Crystal	Space group	Method	Result
ordered Ta0.5Nb0.5Zn2	F-43m	DFT (r2SCAN)	absorptive part of the interband relative permittivity at 3 eV 16; absorptive part of the interband relative permittivity at 5 eV 7.4
NbPd7 intermetallic	I4/mmm	DFT (r2SCAN)	absorptive part of the interband relative permittivity at 3 eV 18; absorptive part of the interband relative permittivity at 5 eV 6.1
scandium zinc sulfide (Sc2ZnS)	Cmcm	DFT (r2SCAN)	absorptive part of the interband relative permittivity at 3 eV 5.6; absorptive part of the interband relative permittivity at 5 eV 5.9
strontium ruthenium gold nitride (Sr2RuAuN)	P4/mmm	DFT (r2SCAN)	absorptive part of the interband relative permittivity at 3 eV 6.2; absorptive part of the interband relative permittivity at 5 eV 4.1
Sr2Pt2Au intermetallic	C2/c	DFT (r2SCAN)	absorptive part of the interband relative permittivity at 0.5 eV 28; absorptive part of the interband relative permittivity at 0.75 eV 30; absorptive part of the interband relative permittivity at 1 eV 26; absorptive part of the interband relative permittivity at 1.25 eV 16; absorptive part of the interband relative permittivity at 1.5 eV 15; absorptive part of the interband relative permittivity at 2 eV 14
strontium iridium aluminum silicide (SrIrAl4Si2)	P4/mmm	DFT (r2SCAN)	absorptive part of the interband relative permittivity at 0.5 eV 39; absorptive part of the interband relative permittivity at 0.75 eV 27; absorptive part of the interband relative permittivity at 1 eV 20; absorptive part of the interband relative permittivity at 1.25 eV 23; absorptive part of the interband relative permittivity at 1.5 eV 20; absorptive part of the interband relative permittivity at 2 eV 18
MgRuPdSn	F-43m	DFT (r2SCAN)	absorptive part of the interband relative permittivity at 0.5 eV 45; absorptive part of the interband relative permittivity at 0.75 eV 33; absorptive part of the interband relative permittivity at 1 eV 26; absorptive part of the interband relative permittivity at 1.25 eV 22; absorptive part of the interband relative permittivity at 1.5 eV 16; absorptive part of the interband relative permittivity at 2 eV 13
Co2PdPt3 intermetallic	P4/mmm	DFT (r2SCAN)	absorptive part of the interband relative permittivity at 0.5 eV 93; absorptive part of the interband relative permittivity at 0.75 eV 63; absorptive part of the interband relative permittivity at 1 eV 53; absorptive part of the interband relative permittivity at 1.25 eV 38; absorptive part of the interband relative permittivity at 1.5 eV 35; absorptive part of the interband relative permittivity at 2 eV 24